Computed values

We ran LAK on r2SCAN geometries on an O atom (bonded to 3 In and 1 Ga at 1.87 to 2.42 Å) in low-density non-crystalline InGaZnO4 (mass density 4.75 g/cm³) (defect-free, quenched sample 1) (remark: such values missed their lab check; a learned potential made the glass) and found that its ¹⁷O QCC (C_Q) is 4.49 MHz.